When Ba6MgIn (I4/mmm) is calculated with r2SCAN meta-GGA, the V/N is 53.9 Å³ per atom.
When CuSb2S4 (Fd-3m) is calculated with r2SCAN meta-GGA, the wavelength of the dip in reflectivity is 510 nm and the R at the reflectance dip is 37 %.
When BaCu2Te2 (Pnma) is calculated with r2SCAN+rVV10, the mean net atomic charge of Ba from Bader analysis is 1.36 e, the mean net atomic charge of Cu from Bader analysis is 0.15 e and the mean net atomic charge of Te from Bader analysis is -0.83 e.
We ran r2SCAN meta-GGA on Ca3Ni3Si2 (Pnma) and found that its rigidity modulus is 34.1 GPa, its elastic modulus (E) is 84.8 GPa, its Poisson ratio is 0.24, its density is 3.59 g cm⁻³, its bulk modulus under hydrostatic loading is 53.8 GPa and its A^U is 0.89.
We ran r2SCAN meta-GGA on La8RuIrPd2 (P2/m) and found that its main component V_zz of the EFG tensor at Ru is -9.34 ×10²¹ V/m², its asymmetry parameter of the electric field gradient at Ru is 0.76, its unsigned quadrupole coupling constant (QCC) of Ru is 104 MHz, its highest Ru NQR frequency is 28.6 MHz, its main component V_zz of the EFG tensor at Pd is -16.9 ×10²¹ V/m² and its asymmetry parameter of the electric field gradient at Pd is 0.50.
When Hf2PdAl3 (P63/mmc) is calculated with r2SCAN meta-GGA, the size of the spin moment per hafnium atom with spin-orbit interaction included is 0.36 Bohr magnetons and the spin contribution to the total magnetic moment with SOC is 1.28 μB per formula unit.
When BaSO3 (barium sulfite) (Pm) is calculated with r2SCAN meta-GGA, the effective electron mass at 6° to the a* axis is 1.4 m_e, the electron effective mass m_e* along the b direction is 3.5 m_e and the effective mass of electrons at an angle of 6° to the crystallographic c axis is 8.4 m_e.
We ran r2SCAN+U on NaInUCl6 (P-31c) and found that its average electron effective mass is 28.00 m_e.
When MnPt5Ag2 (I4/mmm) is calculated with r2SCAN meta-GGA, the average Bader volume per Mn atom is 9.5 Å^3, the average Bader volume per Pt atom is 17.1 Å^3 and the average Bader volume per Ag atom is 14.8 Å^3.
When Na5PuO5 (C2/m) is calculated with r2SCAN shifted to the HSE06 gap, the long-wavelength index of refraction is 1.76, the optical permittivity ε_opt is 3.11, the refractive index at 589 nm is 1.80, the long-wavelength birefringence is 0.075, the 589 nm birefringence is 0.081 and the Abbe number V_d is 26.
We ran r2SCAN meta-GGA on Y2CoSi (P21/m) and found that its mean net atomic charge of Y from Bader analysis is 1.54 e, its mean net atomic charge of Co from Bader analysis is -1.34 e and its mean net atomic charge of Si from Bader analysis is -1.73 e.
When V4Sn2CN (P-3m1) is calculated with r2SCAN meta-GGA, the PDOS(E_F) of vanadium 3d orbitals per eV per atom of V is 0.88, the PDOS(E_F) of tin 5s orbitals per eV per atom of Sn is 0.019, the PDOS(E_F) of tin 5p orbitals per eV per atom of Sn is 0.19, the PDOS(E_F) of carbon 2p orbitals per eV per atom of C is 0.056 and the PDOS(E_F) of nitrogen 2p orbitals per eV per atom of N is 0.082.
When Na2Y(CO3)2(OH) (C2/c) is calculated with r2SCAN+rVV10, the elastic tensor component C46 is 3.1 GPa.
We ran r2SCAN meta-GGA on CoNi4Pt (Imma) and found that its DOS at the Fermi level (SOC included) is 1.12 per eV per atom and its cohesive energy including spin-orbit coupling is 4.64 eV/atom.
When Na2Cu(SO4)2·2H2O (P21/c) is calculated with r2SCAN meta-GGA, the electron effective mass m_e* along the b direction is 26 m_e and the effective mass of electrons at an angle of 4° to the crystallographic c axis is 29 m_e.
When Li2BaMnV2O8 (P-3) is calculated with r2SCAN+U, the compression modulus is 84 GPa.
We ran r2SCAN meta-GGA on CeIrGeH (P-6m2) and found that its real part of the dielectric function at 633 nm is -5.5 and its imaginary permittivity ε″ at 633 nm is 18.
We ran r2SCAN meta-GGA on Ca2ZnRhO5 (Cmc21) and found that its nearest-neighbour bond length d(Zn–O) is 1.90 Å, its nearest-neighbour bond length d(Rh–O) is 1.98 Å and its nearest-neighbour bond length d(Ca–O) is 2.31 Å.
When RbMgCoCl5 (C2/c) is calculated with HSE06 hybrid DFT, the calculated VBM–CBM gap is 4.79 eV.
When Rb2Al2O(AsO4)2 (P-1) is calculated with r2SCAN meta-GGA, the VB1–VB2 splitting is 0.00 eV.
When NaIrAs (P4/nmm) is calculated with r2SCAN meta-GGA, the PDOS(E_F) of iridium 5d orbitals per eV per atom of Ir is 0.72, the PDOS(E_F) of arsenic 4s orbitals per eV per atom of As is 0.090 and the PDOS(E_F) of arsenic 4p orbitals per eV per atom of As is 0.60.
We ran r2SCAN+U+rVV10 on Tl2MnCrBr6 (I4/m) and found that its formation energy is -1.03 eV/atom.
We ran r2SCAN meta-GGA on Er2HfS5 (Pnma) and found that its per-atom electron population of the occupied Er(5d) states is 1.8, its per-atom electron population of the occupied Hf(5d) states is 2.6, its per-atom electron population of the occupied S(3p) states is 4.7 and its centroid of the occupied S 3p PDOS (E_VBM = 0) is -2.62 eV.
We ran r2SCAN meta-GGA on Sc2AgSi3 (Fmmm) and found that its mean net atomic charge of Sc from Bader analysis is 1.55 e, its mean net atomic charge of Ag from Bader analysis is -1.11 e and its mean net atomic charge of Si from Bader analysis is -0.66 e.
We ran r2SCAN meta-GGA on HfNbIn2 (P4/mmm) and found that its imaginary part of the interband dielectric function at 3 eV is 14 and its imaginary part of the interband dielectric function at 5 eV is 12.
We ran r2SCAN meta-GGA on La2InSi (Amm2) (remark: metallic, and in good metals electrons carry most of the heat) and found that its electron thermal conductivity k_e at 300 K (WF law) is 6.8 W m-1 K-1, its B/G is 1.63, its longitudinal speed of sound is 4.27 km s⁻¹, its sound velocity v_T (shear mode) is 2.48 km s⁻¹, its mean sound velocity v_m is 2.75 km s⁻¹, its Debye temp. is 265 K and its minimum lattice thermal conductivity is 0.54 W m-1 K-1.
When Ca2Pt3CuGe4 (P-4m2) is calculated with r2SCAN meta-GGA, the (ρλ)_max (worst transport axis) is 44.7 ×10⁻¹⁶ Ω m².
We ran HSE06 hybrid DFT on CsLiCeBr6 (P-31c) and found that its calculated smallest direct gap is 2.68 eV, its calculated band gap with SOC is 2.47 eV and its calculated smallest same-k valence-to-conduction gap with SOC is 2.48 eV.
We ran r2SCAN+U+rVV10 shifted to the HSE06 gap on FeBrCl2 (Imma) and found that its calculated absorption onset relative to the band gap is 0.00 eV, its energy at which direct absorption first reaches 10 per micrometre is 1.96 eV, its optical absorption coefficient for vertical transitions at a wavelength of 589 nm is 11 per μm and its theoretical maximum power conversion efficiency of a 0.5 μm thick solar cell from direct absorption is 27.7 %.
When HgZnSe2 (Pna21) is calculated with r2SCAN+rVV10, the rigidity modulus is 19.6 GPa, the elastic modulus (E) is 53.1 GPa, the Poisson ratio is 0.35, the density is 6.92 g cm⁻³, the bulk modulus under hydrostatic loading is 59.9 GPa and the A^U is 0.30.
We ran r2SCAN+U on La8CoMn7O24 (Pm-3m) and found that its V/N is 11.8 Å³ per atom.
When NaBaIr (R-3m) is calculated with r2SCAN meta-GGA, the per-atom electron population of the occupied Ba(5p) states is 6.0, the Ba 5p-band center vs. E_F (occupied states) is -13.85 eV, the per-atom electron population of the occupied Ir(5d) states is 8.2 and the Ir 5d-band center vs. E_F (occupied states) is -2.71 eV.